Simulation summary

At the r2SCAN+rVV10 level, the Lu₂GeTe (100) surface (No. 141) shows a surface energy of 0.76 J/m2.
According to RPBE, Ti5MoN6 (C2/m) has an adsorption energy of CO by RPBE of -1.243 eV.